Simulation summary

HfTa2V3C6 (P4mm) / SG4 / near-Fermi-level density of states (DOS, window half-width ≈ 0.4 eV): 0.492 states/eV per atom
A15 V3Pd (Pm-3n), W substituting for Pd, 1 in 8 / DFT-HSE06 / near-Fermi-level density of states (DOS, window half-width ≈ 0.4 eV): 0.719 states/eV per atom
Ag₂AlS₄Tl (I-4, no. 82), silicon replacing aluminum, 1 in 4 / DFT-r2SCAN / a: 5.829 Å / unit-cell parameter c: 11.06 Å / average distance from the dopant site to its 4 nearest neighbors: 2.145 Å / volumetric strain based on volume per atom: 0.655 %
GeMn₅, thin film exposing the (100) face, about 7 Å thick / HSE12s / near-Fermi-level density of states (DOS, window half-width ≈ 0.2 eV): 0.307 states/eV per atom / spin polarisation near the Fermi level: -1.97 % / highest spin moment of any atom: 4.401 μ_B
Pb₄S₅SeSn₄Te₂ (Fmm2, no. 42) / AM05 (remark: doubtful: it includes the strain energy of another functional's geometry) / E_mix (ref. Pb₂Sn₂S₃Te and Pb₂Sn₂Se₃Te, both Pmm2): 8.335 meV/atom
AgCa₂O₆Ru (R3, no. 146), neutral calcium vacancy (site 2 of 2), 40-atom cell / DFT-r2SCAN / total spin magnetic moment of the cell: 2 μ_B
Ca₂InPd₄Sb₃ (P-4m2, no. 115), neutral calcium-on-palladium antisite defect (site 2 of 3), 30-atom cell, from the pure elements / DFT-r2SCAN / formation energy E_f: 0.28 eV
CaGa₄O₇ (C2/c, no. 15) / DFT-r2SCAN / a: 13.11 Å / unit cell dimension b: 9.119 Å / unit-cell parameter c: 5.617 Å / conventional unit cell angle β: 104.8 deg
NbNi₄(001) surface (Imma, no. 74), 12.2 Å film / DFT-r2SCAN / calculated band gap: 0.00 eV
InS (I4/mcm, no. 140) / DFT-r2SCAN / formation energy: -0.59 eV/atom [measured: InS (Pnnm): formation enthalpy = -32 kcal/mol (298 K)]
Br₃Cs₅I₂ (C2/m, no. 12) / DFT-HSE06 / calculated largest E_g near the Fermi energy: 4.878 eV / calculated E_gap (HOMO-LUMO): 4.878 eV
BSe (Fmm2) / HSE06+D3 / calculated band gap: 2.86 eV
Ge (P-3m1, no. 164), substitutional titanium, 1 in 36 / DFT-r2SCAN / a: 4.007 Å / unit-cell parameter c: 6.621 Å / average distance from the dopant site to its 4 nearest neighbors: 2.517 Å / volumetric strain based on volume per atom: 0.995 %
Sc3MnAl3Si2 (P-62m) / SevenNet-0 (machine-learned potential) (remark: not the ground state; without LO-TO splitting) / highest phonon wavenumber at q = 0 (without LO–TO splitting): 324 1/cm
O₄SiZn₂(100) surface (I-42m, no. 121), 9.4 Å film / DFT-PBEsol / ionization potential (IP): 7.77 eV
AsNi₂PRh₂ (P4mm, no. 99), copper replacing rhodium (next to 1 P), 1 in 8 / DFT-r2SCAN / energy of substitution: 1.75 eV
CaN₆Y₃Zr₂ (C2/m, no. 12) / DFT-HSE06 / near-Fermi-level density of states (DOS, window half-width ≈ 0.4 eV): 0.126 states/eV per atom
Ga₂MgPd₄Sc(10-10) surface (R-3m, no. 166), 6.4 Å film / DFT-r2SCAN / work function: 3.85 eV
Br₃SnTl (R3c, no. 161), magnesium replacing thallium, 1 in 6 / SCAN+rVV10 / total spin magnetic moment of the cell: 1 μ_B / highest spin moment of any atom: 0.108 μ_B
As₃BiF₄Sr₄Zn₄ (I4mm, no. 107) / DFT-HSE06 / calculated band gap: 1.19 eV
LaY3N4 (Pm-3m) / DFT-PBEsol / mean atomic volume: 15.3 Å^3/atom
Co₃MnPt₃Re₂V₃ (P-1, no. 2) / PBEsol+DMFT / max. long-lived d moment (PM state): 3.038 μ_B / largest unscreened (instantaneous) d-shell local moment: 3.334 μ_B
AlCuRh₂ (P4/mmm, no. 123), neutral copper-on-aluminum antisite defect, 32-atom cell, from the pure elements / DFT-PBEsol / formation energy E_f: 2.67 eV
GaIn₃S₂Se₂ (Pm, no. 6), nanosheet, 1 layer / rev-vdW-DF2 (remark: doubtful) / electron affinity χ: 4.83 eV